Calculated properties

Compound  Space group  System  Method  Remark  Result
In<sub>2</sub>GaN<sub>3</sub>  Imm2, orthorhombic  -  r2SCAN meta-GGA  -  theoretical energy band gap 0.35 eV
PbNi<sub>5</sub>As  P4/mmm, tetragonal  -  r²SCAN+rVV10  -  mean atomic volume 13.1 Å^3/atom
IrRu<sub>3</sub>  P6<sub>3</sub>/mmc, hexagonal  nickel-for-ruthenium substitution, 1 in 18  HISS  -  density of states within about 0.4 eV of the Fermi energy 0.631 states/eV per atom
GaRbPH  P3m1, trigonal  (11-20) surface, 3.9 Å film  r²SCAN+D3(BJ)  -  E<sub>vac</sub> − E<sub>CBM</sub> 1.24 eV
W2MoVSe8  Pmm2  Nb substituting for W (site 2 of 2), 1 in 4  HSE06 hybrid DFT  -  density of states within about 0.4 eV of the Fermi energy 0.277 states/eV per atom
MnFe2Ga  Immm  (010) surface, 10.0 Å film  r2SCAN meta-GGA  -  magnetic moment per atom 2.22 μB/atom
ordered Mg<sub>0.8</sub>Zn<sub>0.2</sub>Ag  -  slab model of the (110) surface, about 9 Å thick, with Al for the outermost Mg  r2SCAN meta-GGA  -  density of states within about 0.2 eV of the Fermi energy 0.320 states/eV per atom
In<sub>6</sub>Pd<sub>5</sub>  C2/m, monoclinic  neutral indium-site vacancy (13-fold site), 33-atom cell, Pd-rich  r²SCAN+D3(BJ)-ATM  -  formation energy E<sub>f</sub> 0.47 eV
Ir<sub>3</sub>V  Pm-3m, cubic  indium-for-vanadium substitution, 1 in 8  DFT (PBEsol)  -  density of states within about 0.4 eV of the Fermi energy 0.630 states/eV per atom
CaLa2Zn  P4mm  (110) surface, 5.2 Å film  PET-MAD-S 1.6 (machine-learned potential)  -  specific surface energy 0.67 J m⁻²
Hf2PdH2  I4/mmm  (101) surface, 9.2 Å film  r2SCAN meta-GGA  -  slab thickness between the outermost nuclei 8.036 Å; minimum distance between any two atoms 1.923 Å
ordered Zr<sub>0.25</sub>Ti<sub>0.75</sub>Ge<sub>0.75</sub>Si<sub>1.25</sub>  P2, monoclinic  gallium-for-germanium substitution (next to 2 Ge, 7 Si, 3 Ti and 2 Zr), 1 in 9  GAM  doubtful: it includes the strain energy of another functional's geometry  substitutional energy 0.26 eV